SiHI2 on Si-precovered (8.9 nm⁻²), Si-terminated Mo3Si(110), surface cell area 1.35 nm² by r2SCAN+rVV10//rev-vdW-DF2 (remark: the same calculation in rev-vdW-DF2 missed its lab check on clean surfaces; an adsorbed state may be short-lived) => ΔE_form with HI, SiH4 and H2 gases as the energy reference -2.48 eV, change in adsorption energy relative to the clean surface (positive = weaker binding) 0.83 eV
heavily carbon-doped InAlP2 (P-4m2) with 12.5% indium-site substitution (1.4×10²¹ cm⁻³), ordered alloy host, neutral dopants in a periodic supercell, lattice fixed at undoped r2SCAN values, Cs site, without spin-orbit coupling by HSE06 on r2SCAN geometries (remark: not checked against measurements; another form is close in energy, and other methods may prefer it) => C character at the bottom of the conduction band 2.1 %, minority-spin CBM minus majority-spin CBM -0.065 eV
monoclinic Ga2O3, Ca_{Ga}–In_{Ga} center, charge +1, spin 1, on the Ga site with 6 O at a mean 2.00 Å and the Ga site with 6 O at a mean 2.00 Å, about C1 symmetry, nucleus: O with 2 Ga at 1.91 to 2.08 Å and 1 Ca at 2.32 Å, with the most spin by DD-PBE0 on HSE06 geometries => ¹⁷O A_iso -28.3 MHz, anisotropic part b of the ¹⁷O hyperfine interaction (A∥ = a_iso + 2b) -64.2 MHz, ¹⁷O CQ -14.5 MHz, integrated spin magnetization in the atom's Voronoi volume 0.872 electrons
gallium on the aluminum site near the Al2O3/GaN(0001) interface, amorphous Al2O3 on GaN(000-1) (N face), interface no. 2, 4.9 Å from the interface into the Al2O3, site with 5 O nearest neighbours by HISS (remark: one site in one model; a metastable level in HSE06; includes a wider rearrangement of the stack; not converged with the cell's size; the same calculation in HSE06 missed its lab check) => energy of the -1/-2 transition level relative to the valence-band edge of GaN 3.82 eV
pristine monoclinic ZrO2(-111), Cl atom (bonded to Si) of intact adsorbed SiH2Cl2, adsorbate coverage of 0.75 per nm² by r2SCAN+rVV10 (remark: at best metastable, as a reacted form is lower) => r(Cl-Si) 2.18 Å, perpendicular height above the outermost heavy atom of the adsorbate-free substrate 2.0 Å
β polymorph of Ga2O3 (C2/m) with 6.3×10²⁰ thallium atoms per cm³ in place of 1.67% of its gallium atoms, periodically repeated neutral dopants, site with 6 O neighbors and point symmetry m, r2SCAN lattice constants of the pristine host, no SOC by r²SCAN (remark: not checked against measurements; another form is close in energy, and other methods may prefer it) => valence band edge shift due to doping (lowest split component) -0.126 eV, share of the valence-band-edge spectral weight in the lowest split level 13 %, doping-induced shift of the second-lowest VBM-derived level 0.011 eV, weight of the second-lowest split VBM level in the spectral function 85 %
amorphous gallium-zinc oxide (1:2 Ga:Zn), O atom (of a hydroxyl; neighbours Zn at 2.00 Å (which has 5 O), Zn at 2.03 Å (4 O); H at 0.974 Å; 0.97 Å from the defect) at interstitial H (charge -1; as a hydroxyl; nearest metals Zn at 2.4 Å, Zn at 2.4 Å, Zn at 2.7 Å, Zn at 2.9 Å and Ga at 3.3 Å) by r²SCAN (remark: such values missed their lab check; a learned potential made the glass; metals trap two of the electrons, and in HSE06 such forms are almost never as stable as charge +1; includes a lasting rearrangement of the glass) => ¹⁷O C_Q 7.18 MHz, ηQ 0.63
alpha-Al2O3 [R-3c], B on O's site by HSE (remark: a charge may not be stable) => zero-phonon transition energy for hole capture by the q = +2 defect 4.06 eV, Franck–Condon relaxation energy on hole trapping by the +2 charge state 2.23 eV, emission maximum assuming radiative hole capture by a center of charge +2 1.84 eV, 300 K emission peak width (FWHM) for capture of a VBM hole by the +2 charge state 1.13 eV